Within r2SCAN+rVV10, P21/m V2O5(001) on P-3m1 Li2CeN2(0001) is found to have a work of separation of 1.27 J/m², a shortest distance across of 2.01 Å and an interface dipole of 4.57 eV.
cubic BaZrO3(100) covered by rock-salt NiO(100) was studied in r2SCAN+rVV10, where its work of separation equals 2.44 J/m², its shortest distance across equals 2.14 Å and its interface dipole equals 0.787 eV.
cubic CoSi2(111) covered by Heusler Co2MnSn(111) was studied in r2SCAN+rVV10, where its work of separation equals 4.10 J/m², its shortest distance across equals 2.23 Å and its contact potential equals -0.969 eV.
Within r2SCAN+rVV10, TiSi2(111) (Fddd) covered by tetragonal Mo5Si3(100) is found to have a work of separation of 3.69 J/m², a shortest distance across of 2.40 Å and a contact potential of -0.338 eV.
orthorhombic Y3Ge5(001) covered by β-Mo2N(001) was studied in r2SCAN+rVV10, where its work of separation equals 3.39 J/m², its shortest distance across equals 2.53 Å and its contact potential equals -0.572 eV.
Within r2SCAN+rVV10, cubic BaF2(111) covered by orthorhombic Ag3PS4(010) is found to have a work of separation of 0.294 J/m², a shortest distance across of 2.42 Å and an interface dipole of 0.565 eV.
Within r2SCAN+rVV10, Fm-3m Ag(100) on P63/mmc LiO(10-12), fit 2 (remark: this method failed a lab check: work of separation) is found to have a work of separation of 1.58 J/m².
tetragonal CuInS2(101) covered by orthorhombic OsAs2(010), lattice match 2 was studied in r2SCAN+rVV10, where its work of separation equals 0.958 J/m², its shortest distance across equals 2.41 Å and its interface dipole equals -0.290 eV.